First-principles data

With OFR2, we obtain for Mn2RuSi in F-43m (remark: doubtful) a D(E) averaged from about 0.2 eV below to about 0.2 eV above EF of 0.305 states/eV per atom, a Fermi-surface average of vF of 2.349 10⁵ m/s, a spin polarisation near the Fermi level of 89.95 % and a max. atomic spin moment ms of 2.599 Bohr magnetons. Calculations on BaLaZn2Si2 in P-3m1 with DFT (PBEsol) yield a D(E) averaged from about 0.2 eV below to about 0.2 eV above EF of 0.629 states/eV per atom, an arithmetic mean of the Voigt and Reuss shear moduli of 43.64 GPa, a Young's modulus (Voigt–Reuss–Hill average) of 106.6 GPa, a C11 of 139.2 GPa, a C12 of 31.55 GPa and a C13 of 35.62 GPa. With DFT-LDA, we obtain for MgAg2PbSe4 in I-42m a D(E) averaged from about 0.2 eV below to about 0.2 eV above EF of 0.209 states/eV per atom. With WC, we obtain for BaLa3Pd in Pm-3m (on the lattice of BaSr3Pd) a D(E) averaged from about 0.2 eV below to about 0.2 eV above EF of 2.338 states/eV per atom. With r2SCAN+rVV10, we obtain for hexagonal close-packed Ti (+1% strain applied along the [11-20] axis) a D(E) averaged from about 0.2 eV below to about 0.2 eV above EF of 0.931 states/eV per atom, a Fermi-surface average of vF of 3.127 10⁵ m/s, an energy difference ΔE with respect to the unstrained lattice of 0.519 meV atom⁻¹ and a stress along the uniaxial loading direction (positive for tension) of 1.394 GPa. Calculations on V2Pd in P4/nmm with DFT-LDA yield a D(E) averaged from about 0.2 eV below to about 0.2 eV above EF of 0.918 states/eV per atom. With LDA (VWN), we obtain for HfNbPtS6 in P3m1 a D(E) averaged from about 0.2 eV below to about 0.2 eV above EF of 0.287 states/eV per atom. Calculations on TiNiSi in P4/nmm with DFT-LDA yield a D(E) averaged from about 0.2 eV below to about 0.2 eV above EF of 0.529 states/eV per atom. With N12-SX, we obtain for InZr2Ti in P4/mmm a D(E) averaged from about 0.2 eV below to about 0.2 eV above EF of 0.637 states/eV per atom and a Fermi-surface average of vF of 4.537 10⁵ m/s. With HSE06 hybrid DFT, we obtain for HfTaNi4Si4 in Cmmm (at p = 5 GPa) a D(E) averaged from about 0.2 eV below to about 0.2 eV above EF of 0.333 states/eV per atom. Calculations on Nb3Ni in Pm-3n (on the lattice of Nb3Pt) with DFT-LDA yield a D(E) averaged from about 0.2 eV below to about 0.2 eV above EF of 1.206 states/eV per atom and a max. atomic spin moment ms of 0.000 Bohr magnetons. With r2SCAN+D3(BJ), we obtain for SnPt2Se6 in P-3m1 ((0001) in-plane biaxial strain of +0.5%) a D(E) averaged from about 0.2 eV below to about 0.2 eV above EF of 0.093 states/eV per atom, an energy difference ΔE with respect to the unstrained lattice of 0.610 meV atom⁻¹ and an average in-plane stress (σxx + σyy)/2 (tensile > 0) of 0.812 GPa. Calculations on La4CuZn in P4/mmm with rev-vdW-DF2 (remark: doubtful) yield a D(E) averaged from about 0.2 eV below to about 0.2 eV above EF of 0.992 states/eV per atom. With HSE06 hybrid DFT, we obtain for Mo3RhPt2 in P4/mmm a D(E) averaged from about 0.2 eV below to about 0.2 eV above EF of 0.497 states/eV per atom. With r2SCAN meta-GGA, we obtain for Ca2Au3Si in Pmm2 (constrained to the Sr2Au3Si lattice) a D(E) averaged from about 0.2 eV below to about 0.2 eV above EF of 0.452 states/eV per atom, a ħω_p (directional average) of 4.672 eV and a ⟨ρλ⟩ (orientational average) of 16.59 10⁻¹⁶ Ω m². With DFT-LDA, we obtain for RhCuAl2 in Pmmm (on the lattice of AgCuAl2) a D(E) averaged from about 0.2 eV below to about 0.2 eV above EF of 0.337 states/eV per atom and a Fermi-surface average of vF of 7.707 10⁵ m/s. With TM, we obtain for ZrNiAl-type LaPdSn (+4.5% uniaxial deformation along [11-20], cell otherwise fixed) a D(E) averaged from about 0.2 eV below to about 0.2 eV above EF of 0.316 states/eV per atom. With HISS, we obtain for Zn2Si in Fm-3m a D(E) averaged from about 0.2 eV below to about 0.2 eV above EF of 0.152 states/eV per atom, a Fermi-surface average of vF of 10.53 10⁵ m/s, an arithmetic mean of the Voigt and Reuss shear moduli of 39.25 GPa, a Young's modulus (Voigt–Reuss–Hill average) of 101.5 GPa, a C11 of 118.9 GPa and a C12 of 62.91 GPa. With HSE12s, we obtain for BaPtAl2 in R-3m a D(E) averaged from about 0.2 eV below to about 0.2 eV above EF of 0.661 states/eV per atom and a Fermi-surface average of vF of 4.885 10⁵ m/s. Calculations on Pt2AgGa2 in P-3m1 with HSE06 hybrid DFT yield a D(E) averaged from about 0.2 eV below to about 0.2 eV above EF of 0.291 states/eV per atom. With r2SCAN meta-GGA, we obtain for NbNi2Si2 in I4/mmm a D(E) averaged from about 0.2 eV below to about 0.2 eV above EF of 0.524 states/eV per atom, an arithmetic mean of the Voigt and Reuss shear moduli of 91.96 GPa, a Young's modulus (Voigt–Reuss–Hill average) of 240.6 GPa, a C11 of 295.0 GPa, a C12 of 157.0 GPa and a C13 of 160.2 GPa. With vdW-DF-cx, we obtain for Ge2C in I-4m2 (constrained to the Si2C lattice) a D(E) averaged from about 0.2 eV below to about 0.2 eV above EF of 0.169 states/eV per atom. With r2SCAN meta-GGA, we obtain for Ca3CuAl3Ge2 in P-62m a D(E) averaged from about 0.2 eV below to about 0.2 eV above EF of 0.196 states/eV per atom. Calculations on Al2Si in P4/nmm (on the lattice of Mg2Si) with vdW-DF2 yield a D(E) averaged from about 0.2 eV below to about 0.2 eV above EF of 0.454 states/eV per atom.